First-principles data

1. Gd- and Ta-codoped o-HfO2 (Pca2₁), Gd at 3.12% and Ta at 3.12% of the cation sublattice, stress-free, one quasi-random Hf30GdTaO64 cell, single domain, axis 1 the long one and 3 along the polarization as counted from fluorite: r2SCAN (remark: not checked against measurements) piezoelectric constant d33 -1.7 pm/V, piezoelectric constant d31 -4.1 pm/V, piezoelectric constant d32 -1.7 pm/V, piezoelectric constant d15 -3.3 pm/V, piezoelectric constant d24 6.9 pm/V, piezoelectric constant d33,f of a clamped film (along c) -3.33 pm/V
2. gas-phase dissociative ionization e⁻ + Al(CH2SiMe3)Cl2 → AlCl2⁺ + CH2SiMe3 + 2 e⁻: PBE0-D3(BJ)//ωB97X-D3(BJ) (remark: not checked against measurements) thermochemical threshold energy at 0 K 11.48 eV
3. gas-phase reaction AlEt2Cl + HF → AlEtFCl + C2H6: PBE0-D3(BJ) reaction enthalpy at 298 K -180.7 kJ/mol, reaction entropy at 298 K and 1 bar 8 J/(mol K)
4. low-density amorphous InGaZnO4 (5.53 g/cm³), In atom (neighbours O at 2.12, 2.14, 2.16, 2.17 and 2.32 Å; nearest metal Zn at 3.07 Å; 5.14 Å from the defect) at an O vacancy holding one H (charge 0; as H on metal; the missing O was bonded to 4 In; nearest metals In at 2.1 Å, In at 2.2 Å, In at 2.6 Å, In at 2.7 Å and Ga at 3.6 Å): r2SCAN (remark: a learned potential made the glass; this form is never the stable one in HSE06) net s spin on the atom (in its PAW sphere) 0.000 electrons, net p spin on the atom (in its PAW sphere) 0.000 electrons, net d spin on the atom (in its PAW sphere) 0.000 electrons
5. tantalum trialuminide in I4/mmm, D022 structure, in shear on (010) along [100], other stresses relaxed: r2SCAN strain normal to the plane (at 1.4% shear strain) 0.0 %, strain normal to the plane (at 3.5% shear strain) 0.2 %, strain normal to the plane (at 7% shear strain) 0.7 %, strain normal to the plane (at 10.5% shear strain) 1.5 %, strain normal to the plane (at 14% shear strain) 2.5 %, strain normal to the plane (at 17.5% shear strain) 3.9 %
6. HBr on bare hex-La2O3(0001), coverage 0.83 per nm², reacted: split into Br (on La) and H (on O), 1 Br-H bond opened: ωB97M-V//r2SCAN+rVV10 (remark: not checked against measurements; other products may be lower) reactive adsorption energy from the gas (negative if exothermic) -2.13 eV
7. TiN in Fm-3m, Pt on N's site: optB86b-vdW on r2SCAN geometries (remark: not checked against measurements) solution energy (against bulk Pt and N2) 6.94 eV
8. O in place of N at the 180° domain wall on (10-10) in wurtzite AlN, the zigzag inversion boundary IDB*, at +2% biaxial strain across the polar axis, charge +1, one defect per 93 Å² of wall, wall moving held flat: PBEsol on r2SCAN+rVV10 geometries (remark: not checked against measurements; uncorrected for its images' field, which can attract the wall) barrier for the wall to step through the defect (easier direction) 2.129 eV, barrier for the wall to step through the defect (harder direction) 2.297 eV, highest overall climb for the wall to pass the defect (easier direction) 2.404 eV, highest overall climb for the wall to pass the defect (harder direction) 2.412 eV
9. CsCl-structured NiAl(110) with a thin Al2O3 capping layer made by melt-quenching, layer of 48 atoms per nm², mean of 2 samples, 93 Å² surface cell: r2SCAN + Boltzmann transport (remark: this method missed its lab check on pure metals; a learned potential made the layer) diffuseness 1 - p of electron scattering (share of drift momentum lost, 0 if specular) 0.651, added resistivity times thickness per surface of a thick film (averaged over current directions) 9.01 μΩ cm nm, added resistivity times thickness per surface of a thick film (current along [001]) 5.82 μΩ cm nm, added resistivity times thickness per surface of a thick film (current along [1-10]) 12.22 μΩ cm nm
10. dissociation step *SiH2CH3 → *CH3 + *SiH2 on the (110) facet of Mo: harmonic transition-state theory on rev-vdW-DF2 (remark: this method missed its lab check on barriers) log10 of the forward rate constant in s⁻¹ (200 °C) 1.2, log10 of the forward rate constant in s⁻¹ (300 °C) 3.1, log10 of the forward rate constant in s⁻¹ (400 °C) 4.4, log10 of the backward rate constant in s⁻¹ (300 °C, per site at unit coverages) 2.7
11. amorphous HfO2 with 6.7×10¹⁴ OH/cm², reaction O-H* + Hf(OtBu)4 → O-Hf(OtBu)3* + tBuOH (Hf(OtBu)4 = tetrakis(tert-butoxo)hafnium) at a full inhibitor layer of (dimethylamino)trimethylsilane (bound by SiMe3(NMe2) + H* → SiC3H9* + C2H7N; 2.5 per nm²), less one molecule per cell,, 1.19 nm² cell: r2SCAN+rVV10 (remark: not checked against measurements; one patch of a glass that a learned potential made) transition-state energy (relative to the separated reactants) 0.26 eV, shift of the transition-state energy by the inhibitor (inhibited less uninhibited surface, each at its best site) 2.34 eV, reaction energy (from the separated reactants to the adsorbed products) 0.02 eV, reaction energy (from the separated reactants to the separated products) -0.33 eV
12. gas-phase reaction SiH4 + H2S → SiH3(SH) + H2: transition-state theory on r2SCAN-D4//PBE0-D3(BJ) (remark: not checked against measurements; the barrier from the reactants' complex may be much higher) log10 of the rate per molecule in s⁻¹ under 100 Pa of the co-reactant (200 °C) -15.8, log10 of the rate per molecule in s⁻¹ under 100 Pa of the co-reactant (300 °C) -12.3, log10 of the rate per molecule in s⁻¹ under 100 Pa of the co-reactant (400 °C) -9.8
13. AlIr in Pm-3m, isolated 1.95 nm thick (100) slab, 13 atomic layers, both faces Al-terminated, 300 K, current along [010]: RPBE on rescaled r2SCAN geometries (remark: not checked against measurements; the relaxation wasn't fully converged) ballistic conductance per width (Fermi level shifted by -0.2 eV) 8.91 G₀/nm, ballistic conductance per width (Fermi level shifted by -0.1 eV) 9.44 G₀/nm, ballistic conductance per width (Fermi level shifted by +0.1 eV) 12.3 G₀/nm, ballistic conductance per width (Fermi level shifted by +0.2 eV) 14.4 G₀/nm
14. amorphous Al2O3 with 7.2×10¹⁴ OH/cm², (benzene)(1,3-cyclohexadiene)ruthenium adsorbed, 1.11 nm² cell: ωB97M-V//r2SCAN+rVV10 (remark: not checked against measurements; includes a surface proton's move; one patch of a glass that a learned potential made; the slab has a lower form) molecular adsorption energy (negative if bound) -1.08 eV
15. otherwise H-terminated Ge(110), band of the Ge-H stretch of GeH bonded to three Ge (3 modes per cell) at the reacting site after the step Si2H6(g) → Si2H5* + H* (at two bonded surface atoms (bare Ge and bare Ge)), 1.4 nm² cell: r2SCAN+rVV10 (remark: not checked against measurements; this method's intensities are noisy on Si and Ge, and weak ones by twofold or more; the product may have lower forms) infrared intensity (per cell, field normal to the surface) 45 km/mol
16. CH3CHNHCH3* on Ir(111): optB88-vdW//rev-vdW-DF2 (remark: the same calculation in rev-vdW-DF2 missed its lab check) formation energy (against CH4(g), NH3(g) and H2(g)) 1.01 eV
17. adsorbed SiI2 on the Si-terminated (011) facet of IrSi (axes chosen so that b < a < c): r2SCAN+rVV10//rev-vdW-DF2 (remark: the same calculation in rev-vdW-DF2 missed its lab check on binding energies) harmonic free energy of adsorption at 10 Pa (200 °C) -2.44 eV, harmonic free energy of adsorption at 10 Pa (300 °C) -2.17 eV, harmonic free energy of adsorption at 10 Pa (400 °C) -1.89 eV
18. rs-BeO, stress-free, space group Fm-3m, pseudocubic axes a ≤ b ≤ c: PBEsol on r2SCAN+rVV10 geometries (remark: not checked against measurements; the rock-salt cell is probably only metastable; the structure is a saddle, not a minimum) mean Born effective charge of Be along a 2.22 e, mean Born effective charge of Be along b 2.22 e, mean Born effective charge of Be along c 2.22 e, mean Born effective charge of O along a -2.22 e, mean Born effective charge of O along b -2.22 e, mean Born effective charge of O along c -2.22 e
19. TaN in P-6m2, free-standing 0.72 nm thick (0001) film, 5 atomic layers, both faces Ta-terminated, 300 K, current along [11-20]: RPBE on rescaled r2SCAN geometries (remark: not checked against measurements; functionals differ widely on its moments) ballistic conductance per width (Fermi level shifted by -0.2 eV) 10.6 G₀/nm, ballistic conductance per width (Fermi level shifted by -0.1 eV) 9.50 G₀/nm, ballistic conductance per width (Fermi level shifted by +0.1 eV) 6.86 G₀/nm, ballistic conductance per width (Fermi level shifted by +0.2 eV) 5.51 G₀/nm
20. formation of trigonal-bipyramidal [Ca(NH3)(OH)(H2O)3]⁺(aq) from octahedral [Ca(NH3)(OH)(H2O)4]⁺(aq) (both singlets), balanced by liquid water: LC-ωPBE-D3(BJ)/SMD//B3LYP-D4 with no outer waters (remark: not checked against measurements) standard Gibbs energy change at 25 °C 13.3 kJ/mol
21. gas-phase reaction InCl3(OH2) → InCl3 + H2O: a collision-limit estimate on ωB97M-V//PBE0-D3(BJ) (remark: not checked against measurements) log10 of an upper bound on the high-pressure rate constant in s⁻¹ (200 °C) 7.6, log10 of an upper bound on the high-pressure rate constant in s⁻¹ (300 °C) 9.1, log10 of an upper bound on the high-pressure rate constant in s⁻¹ (400 °C) 10.2
22. the gas-phase addition MoOF4 + HI → Mo(OH)F4I: r2SCAN-D4//ωB97X-D3(BJ) (remark: not checked against measurements) activation enthalpy at 298 K (from separated reactants, singlet path) 88.3 kJ/mol
23. the gas-phase dissociative ionization e⁻ + TiFCl → TiCl + F⁺ + 2 e⁻: PBE0-D3(BJ)//ωB97X-D3(BJ) (remark: not checked against measurements) thermochemical threshold energy at 0 K 23.67 eV
24. Sb_Se in free-standing monolayer 2H-MoSe2: r2SCAN+rVV10 with spin–orbit coupling (remark: such values missed their lab check) transition level above valence band (+1/0) -0.30 eV, transition level below conduction band (+1/0) 1.76 eV, transition level relative to the vacuum level (+1/0) -5.78 eV, transition level above valence band (0/-1) 0.49 eV, transition level below conduction band (0/-1) 0.97 eV, transition level relative to the vacuum level (0/-1) -4.99 eV
25. added chlorine atom in amorphous Ti35Si22N43, in one cell, at the highest saddle of the easiest endless path, with nearby atoms Si 2.52, Ti 2.54, N 2.60, Si 2.61, Ti 2.61, Ti 2.62, N 2.64, N 2.81, N 2.87, Ti 3.02 Å away, without zero-point energy: r2SCAN (remark: not checked against measurements; the chain of hops may not join up in DFT; for H in metallic glasses such barriers are mostly above the measured ones; a learned potential made the glass) activation energy of permeation (per atom, from Cl2 gas) 1.85 eV
26. CuAu in P4/mmm, antiphase boundary on (100), with a shift of 1/2[011]: PBEsol on r2SCAN geometries (remark: the same calculation in r2SCAN missed its lab check) fault energy 74.4 mJ/m²
27. hydrogenated amorphous silicon carbide (SiC:H) with 42% H (modelled as Si40C44H60), reaction Si-CH3 + H2 → Si-H + CH4 of one molecule with one Si-CH3 bond, at one 1.88 Å bond picked as typical, with the attacked Si bonded to 4 C, and the leaving C to 3 H and 1 Si at angles of 106°, 108° and 120° to the bond: r2SCAN on r2SCAN+rVV10 geometries (remark: not checked against measurements; the glass is a bond-switching model) energy of the molecule beside the bond before it reacts (relative to the free gas and the empty glass) 0.22 eV
28. HfSiO4 in I41/amd, vacancy of Si, charge -2, spin 1, about C2 symmetry, nucleus: Hf with 8 O at 1.98 to 2.42 Å, 2.13 Å from the atom with the most spin, mean of 2 alike: HSE06 (remark: this charge is never the stable one; the isotropic part lacks core polarization) isotropic ¹⁷⁷Hf hyperfine coupling a -0.07 MHz, axial ¹⁷⁷Hf hyperfine coupling b (A∥ = a + 2b) 0.75 MHz
29. RhNb in Pmma, (001) top surface, current in that plane and perpendicular to [010], single crystal with fully diffuse surfaces: PBEsol + a Boltzmann size-effect model (remark: not checked against measurements; its bulk resistivity comes from a calculation that missed its lab check; the lattice has imaginary phonons at 295 K in one or more functionals) thin-film resistivity at 295 K (5 nm thick) 62.9 μΩ cm, thin-film resistivity at 295 K (10 nm thick) 55.8 μΩ cm, thin-film resistivity at 295 K (20 nm thick) 52.3 μΩ cm
30. a (001) superlattice of perovskite SrTiO3 and CaTiO3, 1 and 1 cation planes in turn, stress-free, space group Pmc21, pseudocubic axes a ≤ b, single domain at 0 K and fixed strain: PBEsol (remark: the same calculation in r2SCAN+rVV10 missed its lab check; a very soft mode makes the permittivity uncertain normal to the layers; the cell is polar, so this may be a frozen ferroelectric's response; omits the quantum motion that keeps real SrTiO3 non-polar) mean static permittivity 240, static permittivity normal to the layers 483, static permittivity along a 118, static permittivity along b 118, static permittivity along c 483
31. otherwise clean Si(001)-2×1, reaction B(C2H5)2* → BC2H5* + H* + C2H4(g) (β-hydride elimination; the group's β H atom goes to a surface Si atom that is two bonds from its site) at the two atoms of one dimer (Si-B(C2H5)2 and Si-H), 2.36 nm² cell: rev-vdW-DF2//r2SCAN+rVV10 (remark: not checked against measurements; the path was followed in a higher electronic state; the saddle covers only part of the step) activation barrier 1.50 eV, reverse barrier (from the adsorbed products) 0.59 eV, overall barrier (largest rise from any state to a later one, desorption included) 2.25 eV
32. bare (0001) face of ruthenium, tricarbonyl(trimethylenemethane)ruthenium adsorbed on a full inhibitor layer of pentanenitrile (bound by BuCN → C5H8N* + ½ H2; 2.5 per nm²), 1.57 nm² cell: transition-state theory on rev-vdW-DF2//r2SCAN+rVV10 (remark: not checked against measurements; with estimated vibrations) Arrhenius activation energy of molecular desorption (250 °C) 0.49 eV, log10 of the rate constant of molecular desorption in s⁻¹ (150 °C) 11.7, log10 of the rate constant of molecular desorption in s⁻¹ (250 °C) 12.8